Computed values

| Crystal | Space group | System | Method | Remark | Result |
|---|---|---|---|---|---|
| GaH$_{2}$P$_{3}$O$_{10}$·2H$_{2}$O | P2/c | free holes | r2SCAN + SOC | The holes are so heavy that they may hop rather than move in bands, which the calculation assumes | absolute Seebeck coefficient S(T = 900 K) at doping level N = 1e+18 cm⁻³ 799 μV K⁻¹; absolute Seebeck coefficient S(T = 900 K) at doping level N = 1e+19 cm⁻³ 601 μV K⁻¹; absolute Seebeck coefficient S(T = 900 K) at doping level N = 1e+20 cm⁻³ 403 μV K⁻¹; absolute Seebeck coefficient S(T = 900 K) at doping level N = 1e+21 cm⁻³ 205 μV K⁻¹ |
| O5 S1 Ti1 | C2/c | free holes | r2SCAN + SOC | The holes are so heavy that they may hop rather than move in bands, which the calculation assumes | absolute Seebeck coefficient S(T = 900 K) at doping level N = 1e+18 cm⁻³ 822 μV K⁻¹; absolute Seebeck coefficient S(T = 900 K) at doping level N = 1e+19 cm⁻³ 623 μV K⁻¹; absolute Seebeck coefficient S(T = 900 K) at doping level N = 1e+20 cm⁻³ 425 μV K⁻¹; absolute Seebeck coefficient S(T = 900 K) at doping level N = 1e+21 cm⁻³ 224 μV K⁻¹ |
| MgZn3F8 | Cm | electrons | r2SCAN + SOC | - | absolute Seebeck coefficient S(T = 900 K) at doping level N = 1e+18 cm⁻³ -554 μV K⁻¹; absolute Seebeck coefficient S(T = 900 K) at doping level N = 1e+19 cm⁻³ -357 μV K⁻¹; absolute Seebeck coefficient S(T = 900 K) at doping level N = 1e+20 cm⁻³ -172 μV K⁻¹ |
| O3 Pb2 | P2$_{1}$/c | free holes | r2SCAN + SOC | The undoped crystal's own electrons and holes change the coefficient by 10 μV/K or more up to 10¹⁸ per cm³ at 900 K, and the second set's often at heavier doping and lower temperature too. Those values hang on the gap, and on giving electrons and holes the same relaxation time. r2SCAN usually makes a gap too narrow. HSE06 gives these bands a gap of 1.97 eV | absolute Seebeck coefficient S(T = 900 K) at doping level N = 1e+18 cm⁻³ 733 μV K⁻¹; absolute Seebeck coefficient S(T = 900 K) at doping level N = 1e+19 cm⁻³ 585 μV K⁻¹; absolute Seebeck coefficient S(T = 900 K) at doping level N = 1e+20 cm⁻³ 388 μV K⁻¹; absolute Seebeck coefficient S(T = 900 K) at doping level N = 1e+21 cm⁻³ 193 μV K⁻¹ |
| BaBeF4 | Pnma | holes | r2SCAN + SOC | The holes are so heavy that they may hop rather than move in bands, which the calculation assumes | absolute Seebeck coefficient S(T = 900 K) at doping level N = 1e+18 cm⁻³ 935 μV K⁻¹; absolute Seebeck coefficient S(T = 900 K) at doping level N = 1e+19 cm⁻³ 737 μV K⁻¹; absolute Seebeck coefficient S(T = 900 K) at doping level N = 1e+20 cm⁻³ 538 μV K⁻¹; absolute Seebeck coefficient S(T = 900 K) at doping level N = 1e+21 cm⁻³ 340 μV K⁻¹ |
| Al1 Cu2 Ga1 Te4 | I-4 | free holes | r2SCAN + SOC | The undoped crystal's own electrons and holes change the coefficient by 10 μV/K or more up to 10¹⁸ per cm³ at 900 K, and the second set's often at heavier doping and lower temperature too. Those values hang on the gap, and on giving electrons and holes the same relaxation time. r2SCAN usually makes a gap too narrow. HSE06 gives these bands a gap of 1.39 eV | absolute Seebeck coefficient S(T = 900 K) at doping level N = 1e+18 cm⁻³ 444 μV K⁻¹; absolute Seebeck coefficient S(T = 900 K) at doping level N = 1e+19 cm⁻³ 422 μV K⁻¹; absolute Seebeck coefficient S(T = 900 K) at doping level N = 1e+20 cm⁻³ 238 μV K⁻¹; absolute Seebeck coefficient S(T = 900 K) at doping level N = 1e+21 cm⁻³ 104 μV K⁻¹ |
| Al1 Ga1 P2 S8 | P222 | conduction electrons | HSE06 + SOC | - | absolute Seebeck coefficient S(T = 900 K) at doping level N = 1e+18 cm⁻³ -792 μV K⁻¹; absolute Seebeck coefficient S(T = 900 K) at doping level N = 1e+19 cm⁻³ -593 μV K⁻¹; absolute Seebeck coefficient S(T = 900 K) at doping level N = 1e+20 cm⁻³ -395 μV K⁻¹; absolute Seebeck coefficient S(T = 900 K) at doping level N = 1e+21 cm⁻³ -200 μV K⁻¹ |
| S2 Tb1 Tl1 | R-3m | conduction electrons | HSE06 | - | absolute Seebeck coefficient S(T = 900 K) at doping level N = 1e+18 cm⁻³ -760 μV K⁻¹; absolute Seebeck coefficient S(T = 900 K) at doping level N = 1e+19 cm⁻³ -562 μV K⁻¹; absolute Seebeck coefficient S(T = 900 K) at doping level N = 1e+20 cm⁻³ -366 μV K⁻¹; absolute Seebeck coefficient S(T = 900 K) at doping level N = 1e+21 cm⁻³ -186 μV K⁻¹ |
| ordered GeSe$_{0.875}$S$_{0.125}$ | P-1 | free holes | HSE06 + SOC | - | absolute Seebeck coefficient S(T = 900 K) at doping level N = 1e+18 cm⁻³ 683 μV K⁻¹; absolute Seebeck coefficient S(T = 900 K) at doping level N = 1e+19 cm⁻³ 489 μV K⁻¹; absolute Seebeck coefficient S(T = 900 K) at doping level N = 1e+20 cm⁻³ 294 μV K⁻¹; absolute Seebeck coefficient S(T = 900 K) at doping level N = 1e+21 cm⁻³ 122 μV K⁻¹ |
| Mg5Si2O8F2 | P21/c | electrons | r2SCAN + SOC | - | absolute Seebeck coefficient S(T = 900 K) at doping level N = 1e+18 cm⁻³ -533 μV K⁻¹; absolute Seebeck coefficient S(T = 900 K) at doping level N = 1e+19 cm⁻³ -336 μV K⁻¹; absolute Seebeck coefficient S(T = 900 K) at doping level N = 1e+20 cm⁻³ -155 μV K⁻¹ |
| C1 N2 Pb1 | Pnma | free holes | HSE06 + SOC | - | absolute Seebeck coefficient S(T = 900 K) at doping level N = 1e+18 cm⁻³ 793 μV K⁻¹; absolute Seebeck coefficient S(T = 900 K) at doping level N = 1e+19 cm⁻³ 594 μV K⁻¹; absolute Seebeck coefficient S(T = 900 K) at doping level N = 1e+20 cm⁻³ 396 μV K⁻¹; absolute Seebeck coefficient S(T = 900 K) at doping level N = 1e+21 cm⁻³ 202 μV K⁻¹ |
| As4 Ga4 Hg1 S1 | R3m | conduction electrons | r2SCAN + SOC | The undoped crystal's own electrons and holes change the coefficient by 10 μV/K or more up to 10¹⁸ per cm³ at 900 K, and the second set's often at heavier doping and lower temperature too. Those values hang on the gap, and on giving electrons and holes the same relaxation time. r2SCAN usually makes a gap too narrow. HSE06 gives these bands a gap of 1.01 eV | absolute Seebeck coefficient S(T = 900 K) at doping level N = 1e+18 cm⁻³ -276 μV K⁻¹; absolute Seebeck coefficient S(T = 900 K) at doping level N = 1e+19 cm⁻³ -130 μV K⁻¹ |
| CsNa$_{3}$P$_{4}$O$_{12}$·4H$_{2}$O | Imm2 | conduction electrons | r2SCAN + SOC | - | absolute Seebeck coefficient S(T = 900 K) at doping level N = 1e+18 cm⁻³ -557 μV K⁻¹; absolute Seebeck coefficient S(T = 900 K) at doping level N = 1e+19 cm⁻³ -360 μV K⁻¹; absolute Seebeck coefficient S(T = 900 K) at doping level N = 1e+20 cm⁻³ -174 μV K⁻¹ |
| F7 Ge1 Sc1 | P2$_{1}$/m | free holes | r2SCAN + SOC | The holes are so heavy that they may hop rather than move in bands, which the calculation assumes | absolute Seebeck coefficient S(T = 900 K) at doping level N = 1e+18 cm⁻³ 840 μV K⁻¹; absolute Seebeck coefficient S(T = 900 K) at doping level N = 1e+19 cm⁻³ 641 μV K⁻¹; absolute Seebeck coefficient S(T = 900 K) at doping level N = 1e+20 cm⁻³ 443 μV K⁻¹; absolute Seebeck coefficient S(T = 900 K) at doping level N = 1e+21 cm⁻³ 248 μV K⁻¹ |
| layered LiRhO$_{2}$ | R-3m | conduction electrons | HSE06 + SOC | - | absolute Seebeck coefficient S(T = 900 K) at doping level N = 1e+18 cm⁻³ -811 μV K⁻¹; absolute Seebeck coefficient S(T = 900 K) at doping level N = 1e+19 cm⁻³ -612 μV K⁻¹; absolute Seebeck coefficient S(T = 900 K) at doping level N = 1e+20 cm⁻³ -415 μV K⁻¹; absolute Seebeck coefficient S(T = 900 K) at doping level N = 1e+21 cm⁻³ -223 μV K⁻¹ |
| Sr2GaNbO6 | I4/m | holes | HSE06 + SOC | - | absolute Seebeck coefficient S(T = 900 K) at doping level N = 1e+18 cm⁻³ 837 μV K⁻¹; absolute Seebeck coefficient S(T = 900 K) at doping level N = 1e+19 cm⁻³ 638 μV K⁻¹; absolute Seebeck coefficient S(T = 900 K) at doping level N = 1e+20 cm⁻³ 440 μV K⁻¹; absolute Seebeck coefficient S(T = 900 K) at doping level N = 1e+21 cm⁻³ 244 μV K⁻¹ |
| Ba2Mg3F10 | C2/m | holes | HSE06 + SOC | The holes are so heavy that they may hop rather than move in bands, which the calculation assumes | absolute Seebeck coefficient S(T = 900 K) at doping level N = 1e+18 cm⁻³ 866 μV K⁻¹; absolute Seebeck coefficient S(T = 900 K) at doping level N = 1e+19 cm⁻³ 668 μV K⁻¹; absolute Seebeck coefficient S(T = 900 K) at doping level N = 1e+20 cm⁻³ 470 μV K⁻¹; absolute Seebeck coefficient S(T = 900 K) at doping level N = 1e+21 cm⁻³ 274 μV K⁻¹ |
| Rb2GeS3 | C2/m | holes | HSE06 + SOC | - | absolute Seebeck coefficient S(T = 900 K) at doping level N = 1e+18 cm⁻³ 811 μV K⁻¹; absolute Seebeck coefficient S(T = 900 K) at doping level N = 1e+19 cm⁻³ 613 μV K⁻¹; absolute Seebeck coefficient S(T = 900 K) at doping level N = 1e+20 cm⁻³ 415 μV K⁻¹; absolute Seebeck coefficient S(T = 900 K) at doping level N = 1e+21 cm⁻³ 222 μV K⁻¹ |
| La2 S5 Sn1 | Pbam | conduction electrons | HSE06 + SOC | - | absolute Seebeck coefficient S(T = 900 K) at doping level N = 1e+18 cm⁻³ -260 μV K⁻¹; absolute Seebeck coefficient S(T = 900 K) at doping level N = 1e+19 cm⁻³ -269 μV K⁻¹; absolute Seebeck coefficient S(T = 900 K) at doping level N = 1e+20 cm⁻³ -122 μV K⁻¹ |
| Ca1 Pt1 Si1 | P2$_{1}$3 | free holes | HSE06 + SOC | - | absolute Seebeck coefficient S(T = 900 K) at doping level N = 1e+18 cm⁻³ 21 μV K⁻¹; absolute Seebeck coefficient S(T = 900 K) at doping level N = 1e+19 cm⁻³ 21 μV K⁻¹; absolute Seebeck coefficient S(T = 900 K) at doping level N = 1e+20 cm⁻³ 21 μV K⁻¹; absolute Seebeck coefficient S(T = 900 K) at doping level N = 1e+21 cm⁻³ 21 μV K⁻¹ |
| Ge1 Se4 Sr2 | Ama2 | conduction electrons | r2SCAN + SOC | - | absolute Seebeck coefficient S(T = 900 K) at doping level N = 1e+18 cm⁻³ -544 μV K⁻¹; absolute Seebeck coefficient S(T = 900 K) at doping level N = 1e+19 cm⁻³ -347 μV K⁻¹; absolute Seebeck coefficient S(T = 900 K) at doping level N = 1e+20 cm⁻³ -165 μV K⁻¹; absolute Seebeck coefficient S(T = 900 K) at doping level N = 1e+21 cm⁻³ -38 μV K⁻¹ |
| O3 Sn2 Sr1 | Pcca | free holes | HSE06 + SOC | - | absolute Seebeck coefficient S(T = 900 K) at doping level N = 1e+18 cm⁻³ 754 μV K⁻¹; absolute Seebeck coefficient S(T = 900 K) at doping level N = 1e+19 cm⁻³ 556 μV K⁻¹; absolute Seebeck coefficient S(T = 900 K) at doping level N = 1e+20 cm⁻³ 359 μV K⁻¹; absolute Seebeck coefficient S(T = 900 K) at doping level N = 1e+21 cm⁻³ 172 μV K⁻¹ |
| NbRhGe | F-43m | holes | HSE06 + SOC | - | absolute Seebeck coefficient S(T = 900 K) at doping level N = 1e+18 cm⁻³ 807 μV K⁻¹; absolute Seebeck coefficient S(T = 900 K) at doping level N = 1e+19 cm⁻³ 617 μV K⁻¹; absolute Seebeck coefficient S(T = 900 K) at doping level N = 1e+20 cm⁻³ 421 μV K⁻¹; absolute Seebeck coefficient S(T = 900 K) at doping level N = 1e+21 cm⁻³ 240 μV K⁻¹ |
| In1 La1 O3 | P6$_{3}$/mmc | free holes | HSE06 + SOC | - | absolute Seebeck coefficient S(T = 900 K) at doping level N = 1e+18 cm⁻³ 889 μV K⁻¹; absolute Seebeck coefficient S(T = 900 K) at doping level N = 1e+19 cm⁻³ 691 μV K⁻¹; absolute Seebeck coefficient S(T = 900 K) at doping level N = 1e+20 cm⁻³ 492 μV K⁻¹; absolute Seebeck coefficient S(T = 900 K) at doping level N = 1e+21 cm⁻³ 293 μV K⁻¹ |
| β-MoGe$_{2}$ | - | conduction electrons | HSE06 + SOC | - | absolute Seebeck coefficient S(T = 900 K) at doping level N = 1e+18 cm⁻³ -15 μV K⁻¹; absolute Seebeck coefficient S(T = 900 K) at doping level N = 1e+19 cm⁻³ -16 μV K⁻¹; absolute Seebeck coefficient S(T = 900 K) at doping level N = 1e+20 cm⁻³ -21 μV K⁻¹; absolute Seebeck coefficient S(T = 900 K) at doping level N = 1e+21 cm⁻³ -65 μV K⁻¹ |
| CsLuS2 | R-3m | holes | HSE06 + SOC | - | absolute Seebeck coefficient S(T = 900 K) at doping level N = 1e+18 cm⁻³ 707 μV K⁻¹; absolute Seebeck coefficient S(T = 900 K) at doping level N = 1e+19 cm⁻³ 510 μV K⁻¹; absolute Seebeck coefficient S(T = 900 K) at doping level N = 1e+20 cm⁻³ 317 μV K⁻¹; absolute Seebeck coefficient S(T = 900 K) at doping level N = 1e+21 cm⁻³ 156 μV K⁻¹ |
| Sr4Ta2O9 | P63/m | electrons | r2SCAN + SOC | - | absolute Seebeck coefficient S(T = 900 K) at doping level N = 1e+18 cm⁻³ -696 μV K⁻¹; absolute Seebeck coefficient S(T = 900 K) at doping level N = 1e+19 cm⁻³ -498 μV K⁻¹; absolute Seebeck coefficient S(T = 900 K) at doping level N = 1e+20 cm⁻³ -303 μV K⁻¹; absolute Seebeck coefficient S(T = 900 K) at doping level N = 1e+21 cm⁻³ -125 μV K⁻¹ |
| Ga7Te10 | R32 | holes | HSE06 | - | absolute Seebeck coefficient S(T = 900 K) at doping level N = 1e+18 cm⁻³ 680 μV K⁻¹; absolute Seebeck coefficient S(T = 900 K) at doping level N = 1e+19 cm⁻³ 485 μV K⁻¹; absolute Seebeck coefficient S(T = 900 K) at doping level N = 1e+20 cm⁻³ 286 μV K⁻¹; absolute Seebeck coefficient S(T = 900 K) at doping level N = 1e+21 cm⁻³ 87 μV K⁻¹ |
| Bi1 Co1 Ti1 | F-43m | conduction electrons | r2SCAN + SOC | The undoped crystal's own electrons and holes change the coefficient by 10 μV/K or more up to 10¹⁹ per cm³ at 900 K, and the second set's often at heavier doping and lower temperature too. Those values hang on the gap, and on giving electrons and holes the same relaxation time. HSE06 gives these bands a gap of 1.10 eV | absolute Seebeck coefficient S(T = 900 K) at doping level N = 1e+18 cm⁻³ -68 μV K⁻¹; absolute Seebeck coefficient S(T = 900 K) at doping level N = 1e+19 cm⁻³ -548 μV K⁻¹; absolute Seebeck coefficient S(T = 900 K) at doping level N = 1e+20 cm⁻³ -425 μV K⁻¹; absolute Seebeck coefficient S(T = 900 K) at doping level N = 1e+21 cm⁻³ -231 μV K⁻¹ |
| N2 Sr1 Ti1 | P4/nmm | conduction electrons | r2SCAN + SOC | The undoped crystal's own electrons and holes change the coefficient by 10 μV/K or more up to 10¹⁸ per cm³ at 900 K, and the second set's often at heavier doping and lower temperature too. Those values hang on the gap, and on giving electrons and holes the same relaxation time. r2SCAN usually makes a gap too narrow. HSE06 gives these bands a gap of 1.94 eV | absolute Seebeck coefficient S(T = 900 K) at doping level N = 1e+18 cm⁻³ -549 μV K⁻¹; absolute Seebeck coefficient S(T = 900 K) at doping level N = 1e+19 cm⁻³ -362 μV K⁻¹; absolute Seebeck coefficient S(T = 900 K) at doping level N = 1e+20 cm⁻³ -167 μV K⁻¹ |
| BaSr2Sb2 | P-3m1 | electrons | HSE06 + SOC | - | absolute Seebeck coefficient S(T = 900 K) at doping level N = 1e+18 cm⁻³ -678 μV K⁻¹; absolute Seebeck coefficient S(T = 900 K) at doping level N = 1e+19 cm⁻³ -481 μV K⁻¹; absolute Seebeck coefficient S(T = 900 K) at doping level N = 1e+20 cm⁻³ -286 μV K⁻¹; absolute Seebeck coefficient S(T = 900 K) at doping level N = 1e+21 cm⁻³ -116 μV K⁻¹ |
| C2H18N8O8P2 | P-1 | electrons | HSE06 + SOC | - | absolute Seebeck coefficient S(T = 900 K) at doping level N = 1e+18 cm⁻³ -670 μV K⁻¹; absolute Seebeck coefficient S(T = 900 K) at doping level N = 1e+19 cm⁻³ -473 μV K⁻¹; absolute Seebeck coefficient S(T = 900 K) at doping level N = 1e+20 cm⁻³ -281 μV K⁻¹; absolute Seebeck coefficient S(T = 900 K) at doping level N = 1e+21 cm⁻³ -123 μV K⁻¹ |